Relaxed structures from a DFT study of interstitial O near the interface of amorphous Al2O3 on amorphous In3GaZn2O8

They can include metastable forms and reference structures, such as a clean host or a free molecule. Learned potentials proposed many of the starting structures, and made any amorphous part.

A periodic cell (Al104Ga20In60O317Zn40, charge -2), relaxed in HSE06:
541
Lattice="11 11 0 -11 11 0 0 0 26.1985" pbc="T T T"
O -3.484 9.447 0.248
O 7.552 9.492 0.232
O 0.356 10.1 0.201
O 0.333 21.045 0.199
In -2.667 3.515 0.315
In -2.812 14.519 0.423
O -5.44 7.152 0.649
O 5.535 7.259 0.642
In 2.609 3.756 0.656
In 2.583 14.749 0.656
Zn -4.105 11.204 0.78
Zn 6.932 11.236 0.818
Zn -7.426 11.323 0.769
Zn 3.595 11.35 0.759
O -1.735 5.168 1.049
Ga -5.245 16.388 1.034
Ga -5.244 5.259 1.065
In 3.449 7.495 1.086
O 1.292 7.722 1.129
In -1.646 9.093 1.112
O -5.001 14.13 1.086
O 5.973 14.184 1.145
O -1.732 16.123 1.06
In 3.478 18.438 1.11
O 1.315 18.706 1.149
In -1.606 20.087 1.059
O 3.895 5.239 1.408
In 0.119 5.998 1.414
O 3.876 16.207 1.434
In 0.102 17.009 1.402
Zn 0.08 2.405 1.583
Zn 0.037 13.421 1.6
O -1.798 2.261 1.693
O 3.262 9.688 1.744
O -1.834 13.247 1.713
O -7.725 9.657 1.752
Zn -9.666 9.69 1.945
Zn 1.324 9.737 1.948
O -7.686 13.022 1.923
O 3.294 13.028 1.926
O 1.074 3.958 2.27
O 1.054 14.967 2.264
O -1.556 7.489 2.428
O -5.134 11.116 2.437
O 5.86 11.118 2.437
O -1.525 18.487 2.394
O -2.137 10.491 2.609
O 8.868 10.49 2.575
O -10.119 11.79 2.568
O 0.857 11.808 2.586
Zn -2.527 5.708 2.732
O -4.455 16.671 2.748
Zn -2.507 16.714 2.742
O -4.467 5.645 2.779
In -5.622 13.125 2.761
In 5.362 13.116 2.776
O 3.896 7.273 3.136
O -7.075 7.256 3.164
Zn 4.141 5.175 3.415
Zn 4.148 16.157 3.439
Zn -2.124 2.7 3.521
Ga -0.662 11.084 3.523
Ga 10.34 11.086 3.489
Ga -8.637 12.527 3.483
Ga 2.349 12.537 3.489
O 0.574 6.483 3.6
In -6.729 9.433 3.584
O 0.262 9.438 3.643
In 4.257 9.433 3.581
Zn -2.116 13.69 3.553
O 0.583 17.493 3.611
O 0.262 20.439 3.639
O -1.551 4.476 4.032
O -3.838 12.95 3.961
O 7.171 12.946 3.957
O -1.547 15.473 4.046
Ga -0.793 7.716 4.12
Ga -0.784 18.731 4.107
O -4.856 8.929 4.215
O 6.135 8.927 4.2
In -3.733 10.698 4.181
In 7.265 10.692 4.163
O -6.244 14.505 4.169
O 4.744 14.482 4.184
In 0.657 4.415 4.307
Zn 2.314 7.088 4.295
O -7.469 11.329 4.304
O 3.514 11.33 4.298
In 0.663 15.428 4.306
Zn 2.328 18.084 4.308
O -0.959 1.471 4.607
In -4.555 6.897 4.597
In 6.461 6.901 4.587
O -0.983 12.457 4.643
O 2.679 5.252 4.825
O 2.686 16.248 4.845
O 1.783 2.565 4.895
O 1.768 13.569 4.904
O -2.452 7.125 5.021
O -2.443 18.149 4.987
O -8.054 8.685 5.24
O 2.939 8.682 5.235
Zn 1.187 9.481 5.402
Zn 1.193 20.486 5.394
O -2.183 10.163 5.642
O 8.815 10.171 5.607
In -4.689 13.882 5.625
In 6.301 13.869 5.624
O -4.141 4.982 5.688
O -4.114 15.992 5.678
O -0.15 8.079 5.887
O -0.151 19.097 5.89
O -4.632 11.497 6.026
O 6.342 11.492 5.998
In -2.035 4.961 6.062
Zn -6.655 11.495 6.059
Zn 4.322 11.493 6.054
In -2.014 15.931 6.088
In 3.116 3.886 6.234
O 5.162 6.912 6.239
O 0.124 4.847 6.281
O -5.828 6.927 6.272
In 3.079 14.883 6.272
O 0.144 15.861 6.283
Zn 1.172 1.588 6.545
In -1.85 12.033 6.537
In 9.16 12.052 6.482
Zn 1.156 12.59 6.561
O -6.487 13.385 6.614
O 4.496 13.383 6.617
O -2.892 2.938 6.758
O -2.907 13.933 6.778
In -2.106 19.398 6.839
In -2.1 8.39 6.864
O -9.823 10.653 6.884
O 1.149 10.65 6.892
Zn 0.379 6.562 7.07
In -7.103 8.241 7.127
In 3.896 8.221 7.117
Zn 0.377 17.578 7.069
Zn -5.143 5.455 7.317
Zn -5.125 16.47 7.306
O -0.4 2.045 7.494
O -0.42 13.107 7.463
O -1.649 6.383 7.645
O 4.333 10.245 7.588
O -6.655 10.265 7.604
O -1.647 17.401 7.628
O 2.124 2.831 7.771
O 2.113 13.808 7.808
O 1.798 7.735 7.866
O 1.791 18.753 7.877
O -3.817 8.732 7.979
O 7.189 8.717 7.973
In 6.453 10.73 7.998
In -4.533 10.755 8.037
O 4.17 4.707 8.063
O 4.157 15.702 8.077
Ga 0.937 9.448 8.239
Ga 0.94 20.463 8.236
O 8.367 11.553 8.393
O -2.621 11.566 8.484
O -0.804 9.059 8.749
In -6.995 13.524 8.711
In 4.004 13.489 8.711
O -0.812 20.119 8.772
O -4.187 4.806 8.921
O 5.965 12.703 8.934
In -3.22 13.797 8.895
In 7.776 13.776 8.862
O -4.187 15.84 8.919
O -5.035 12.725 8.965
In 0.367 3.022 9.119
O -6.617 7.995 9.218
O 4.414 7.966 9.201
In 0.308 13.989 9.16
Zn -2.376 5.58 9.259
Zn -2.356 16.602 9.26
O -1.567 3.836 9.73
O -1.585 14.858 9.706
Zn 2.227 7.488 9.83
O -9.167 9.629 9.85
O 1.847 9.583 9.846
Zn 2.227 18.502 9.84
In -4.455 8.118 9.866
In 6.576 8.118 9.89
In 3.99 10.014 9.854
In -7.026 10.061 9.853
O -7.691 12.01 9.944
O 3.342 11.964 9.946
In 4.782 5.239 10.024
In 4.749 16.213 10.04
O -4.913 10.147 10.188
O 6.095 10.152 10.161
In 9.296 11.126 10.171
O -0.044 12.194 10.238
O -0.076 1.316 10.32
Ga -0.89 8.062 10.336
In -1.764 11.163 10.327
O 1.769 3.825 10.414
O -2.529 7.187 10.412
O 1.712 14.804 10.442
O -2.505 18.202 10.418
Ga -0.875 19.087 10.364
O 0.474 6.916 10.66
Zn 1.609 11.415 10.659
Zn -9.426 11.458 10.676
O -6.449 14.285 10.716
O 4.537 14.257 10.707
O 0.477 17.92 10.657
Zn 5.933 12.574 10.912
O 7.975 12.684 10.891
Zn -5.106 12.674 10.956
O -3.06 12.74 10.978
O 3.172 6.324 11.057
O -5.034 6.483 11.125
O 5.996 6.479 11.137
O 3.152 17.315 11.063
O -1.197 9.507 11.535
O -1.076 20.604 11.481
Ga -8.065 13.915 11.617
Ga 2.92 13.901 11.601
In -1.8 2.971 11.921
In 1.35 5.371 11.896
In 1.286 16.344 11.896
O -7.263 9.521 12.007
O 3.729 9.497 12.026
Zn -3.18 6.425 12.165
In -2.015 13.981 12.236
Zn -3.114 17.434 12.227
In 4.484 7.433 12.316
In -6.545 7.459 12.29
O -8.888 12.41 12.309
O 2.103 12.396 12.286
O -0.153 3.951 12.491
O -0.27 14.963 12.542
O -3.044 4.567 12.639
O -4.77 8.495 12.717
O 6.218 8.506 12.713
O -5.654 12.178 12.71
O 5.366 12.19 12.687
Zn -5.454 10.298 12.781
Zn 5.523 10.294 12.844
O 2.841 4.199 12.917
O 2.848 15.21 12.877
O -3.059 15.655 12.893
O -0.941 1.43 13.34
Ga -1.081 8.947 13.322
O -0.97 12.341 13.307
Ga -1.015 20.111 13.287
O -2.223 18.759 13.353
O -2.308 7.564 13.531
Ga 0.881 1.508 13.641
Ga 0.856 12.467 13.599
In 2.464 9.4 13.658
In -8.498 9.475 13.674
O 0.62 8.377 13.771
O 0.651 19.448 13.759
O 0.788 5.709 13.998
O 3.399 7.453 14.023
O -5.396 14.863 13.999
O 0.766 16.725 14.012
O 3.423 18.558 14.022
Al -0.05 4.216 14.219
Ga 5.913 13.038 14.19
Ga -5.126 13.055 14.215
O 5.673 14.881 14.236
Al -3.491 4.226 14.308
Al -0.083 15.236 14.267
Zn 3.872 4.501 14.43
O -3.285 13.424 14.387
O 7.717 13.427 14.434
Zn 3.841 15.461 14.407
O 1.375 10.96 14.529
In 7.184 8.439 14.572
In -3.886 8.488 14.605
O -9.611 10.992 14.553
Al -3.672 15.28 14.572
O -4.654 10.426 14.677
O 6.381 10.418 14.672
O 0.951 13.893 14.747
O 0.973 2.917 14.829
O -1.584 9.919 14.826
O 9.434 10.002 14.83
Al 0.755 7.085 14.996
Al 0.7 18.145 14.964
O -1.567 4.492 15.104
O -3.562 17.181 15.138
In -1.829 12.09 15.213
In 9.149 12.114 15.234
O -1.52 15.43 15.334
O -3.739 5.711 15.371
O 3.019 9.333 15.711
O -7.943 9.404 15.754
O -0.786 7.266 15.902
Al -7.38 7.647 15.869
Al 3.651 7.603 15.88
O 5.563 7.767 15.916
O 5.261 12.572 15.906
O 4.037 16.789 15.912
O -0.832 18.308 15.878
O 4.143 5.715 15.993
Al -2.049 6.003 15.976
O -5.392 7.692 15.959
O -5.732 12.558 15.971
Al -2.036 17.016 16.088
O 1.963 6.798 16.215
Al 1.823 10.524 16.242
O 1.903 17.888 16.194
Al 5.927 5.988 16.271
Al -1.249 8.972 16.316
Al -9.222 10.524 16.271
Al -4.821 11.051 16.288
Al 6.151 11.052 16.268
O 3.039 14.537 16.262
O -4.44 15.321 16.322
Al -1.29 20.009 16.305
Al -5.254 5.876 16.411
O 3.058 3.454 16.509
Al 1.257 13.635 16.523
Al 1.2 2.646 16.623
O -2.932 8.443 16.632
O 8.034 8.569 16.645
O -0.659 2.107 16.716
O -3.111 11.345 16.732
O -0.556 13.043 16.674
Al 2.372 16.201 16.689
Al 2.462 5.149 16.783
O 7.806 11.453 16.787
O 2.112 12.133 16.842
O 0.28 9.741 16.928
O -9.041 12.109 16.934
Al 4.555 13.867 16.943
O 0.241 20.724 16.895
O 0.686 15.338 16.986
O 0.647 4.345 17.09
Al -6.547 13.582 17.23
O 5.72 15.205 17.224
Al -1.209 14.646 17.26
Al -1.262 3.634 17.398
O -5.506 9.87 17.398
O 5.463 9.891 17.4
Al -4.493 8.294 17.502
Al 6.486 8.324 17.491
O -2.144 5.216 17.56
O -2.107 16.219 17.667
O -7.182 7.796 17.846
O -2.807 13.841 17.751
O 7.995 13.935 17.837
O 3.823 7.778 17.881
O -4.497 17.474 17.916
O -4.421 6.436 17.989
Al -3.899 15.203 18.041
Al -3.766 4.508 18.133
O -8.537 10.196 18.247
O 2.59 10.264 18.203
Al -6.973 9.475 18.294
Al -2.929 12.211 18.252
Al 7.866 12.274 18.341
Al 4.08 9.422 18.364
O 4.217 13.041 18.438
O -5.423 14.284 18.442
O 2.526 16.331 18.435
O 2.527 5.33 18.523
O -6.954 12.445 18.577
Al 0.736 20.595 18.631
Al 0.829 9.65 18.664
Al 2.556 12.131 18.689
O 1.466 13.592 18.725
O 1.344 2.588 18.811
Al -8.675 12.017 18.835
Al 2.647 18.003 18.907
Al 2.691 6.996 18.975
Al 1.059 4.403 19.099
O -4.355 11.66 19.098
O -0.739 14.517 19.106
Al 1.067 15.394 19.051
O 1.234 18.988 19.115
O -0.871 3.556 19.198
O 1.3 8.027 19.154
O 6.766 8.567 19.249
O 6.443 11.63 19.178
O -0.928 20.111 19.239
O -4.228 8.597 19.25
O -0.861 9.136 19.275
O -1.592 11.885 19.334
O 9.234 11.951 19.393
O 0.018 16.78 19.438
O 0.001 5.792 19.485
O -10.383 11.22 19.454
O 0.835 11.239 19.538
Al -0.075 12.885 19.475
Al -0.225 1.911 19.569
Al -3.837 17.781 19.61
Al -3.829 6.877 19.711
Al -5.56 12.888 19.676
O -3.555 15.786 19.789
Al -1.638 16.069 19.782
O -3.551 4.813 19.889
Al -0.359 7.484 19.915
Al -0.41 18.454 19.89
Al -1.612 5.099 19.98
O -2.115 6.873 20.046
Al 5.062 12.576 19.957
O -2.131 17.844 19.978
O -6.554 9.464 20.085
O 4.511 9.411 20.156
Al -4.701 10.114 20.23
Al 9.488 10.407 20.249
Al 6.378 10.025 20.295
Al -1.56 10.386 20.262
O 3.361 11.912 20.391
O 3.387 17.828 20.494
O 3.407 6.829 20.572
O -8.318 11.901 20.717
O 1.805 4.327 20.902
O 5.917 6.44 20.87
O -5.106 6.478 20.9
O 5.876 13.908 20.941
O 1.83 15.317 20.858
O -3.092 10.295 21.037
O 7.976 10.235 21.068
O -4.981 13.916 21.054
Al -6.256 7.854 21.249
O -5.611 11.548 21.171
O 0.455 12.934 21.226
O 0.298 1.931 21.29
Al 4.815 7.808 21.294
Al -9.943 11.218 21.333
Al -4.829 15.697 21.295
Al 6.092 15.718 21.319
Al -7.303 10.617 21.399
Al 0.935 11.225 21.442
O 5.574 11.43 21.41
O -8.964 9.698 21.537
Al 3.774 10.517 21.483
O -1.25 15.674 21.535
Al 2.914 5.515 21.64
O 0.136 7.483 21.617
O 2.058 9.863 21.553
Al 2.905 16.534 21.585
O 0.073 18.444 21.605
O -1.239 4.684 21.663
O -0.616 10.453 21.724
O -0.532 21.441 21.681
O -4.94 8.912 21.903
O 6.141 8.843 21.977
Al 1.337 3.075 22.059
Al 1.348 14.133 22.063
O 4.325 4.606 22.224
O 4.332 15.635 22.189
Al -4.55 12.688 22.318
Al 6.445 12.787 22.259
Al 1.672 8.19 22.387
Al 0.016 16.764 22.423
Al 1.655 19.118 22.367
Al 0.091 5.793 22.528
O -7.412 8.127 22.612
O 3.606 8.316 22.588
Al -3.527 9.627 22.599
Al 7.569 9.563 22.634
O -2.861 13.313 22.713
O 8.12 13.255 22.726
O 1.798 17.261 22.741
O -3.852 4.842 22.834
O 1.867 6.348 22.794
O -3.844 15.904 22.85
Al -2.203 15.149 22.939
Al -2.232 4.02 22.962
O 2.741 13.493 23.014
O -8.298 13.452 23.072
O -7.072 10.907 23.236
O 0.625 4.078 23.295
O 3.956 10.97 23.282
O 0.524 15.03 23.286
O -2.109 8.965 23.44
Al -0.616 10.034 23.412
O 1.003 11.479 23.413
O -1.992 19.917 23.419
Al -0.489 21.022 23.363
O -4.141 11.094 23.451
O -10.017 11.383 23.456
Al -6.895 14.426 23.523
Al 4.123 14.479 23.524
O 7.039 11.034 23.623
O -5.465 13.399 23.703
O 5.556 13.427 23.681
O -1.248 16.888 23.716
O -1.114 6.026 23.787
O 0.685 8.857 23.854
Al -8.389 11.858 23.855
Al 2.632 11.927 23.861
O 0.722 19.764 23.86
O 4.968 6.463 24.143
O -6.037 6.33 24.209
Al -6.905 7.802 24.226
Al 4.087 7.923 24.215
Al 8.376 12.266 24.216
Al -4.469 16.811 24.245
Al -4.454 5.734 24.26
Al -5.676 10.728 24.296
Al 5.375 10.814 24.334
Al -2.397 12.637 24.281
Al -1.794 7.457 24.398
Al -1.767 18.406 24.369
O 9.796 11.279 24.545
O -1.19 11.359 24.546
O -1.66 3.501 24.597
O -1.699 14.397 24.615
O -3.483 7.12 24.819
O -5.673 9.034 24.791
O 5.312 9.127 24.823
O -3.481 18.202 24.792
Al 0.08 3.856 24.927
Al 0.046 14.85 24.948
Al 0.499 0.589 25.327
O 2.755 8.073 25.342
Al 0.523 11.614 25.331
O -6.993 14.384 25.32
O 4 14.409 25.307
O 2.782 18.988 25.369
O -8.671 11.612 25.544
O 2.34 11.662 25.536
O -4.378 4.595 25.609
Al 0.952 8.448 25.618
O -3.565 12.768 25.618
O 7.449 12.778 25.643
Al -5.37 13.478 25.574
Al 5.676 13.597 25.598
Al 0.982 19.381 25.614
O -4.359 15.761 25.663
O 0.406 2.311 25.82
O -0.819 7.867 25.802
Al -4.502 8.186 25.816
Al 6.504 8.256 25.8
O -5.849 11.682 25.798
O 5.172 11.775 25.818
O 0.409 13.326 25.841
O -0.776 18.744 25.788
O 1.036 4.914 25.978
O 1.017 15.924 25.958
